First-principles data

Formula  Symmetry  Case  Functional  net spin magnetization integrated over the cell [Bohr magnetons]  Maximum local spin moment [Bohr magnetons]
ordered Ge0.25Si0.75O2  #71  Fe replacing Si (FeSi) (site 1 of 2), 1 out of 9  PBEsol  2  1.572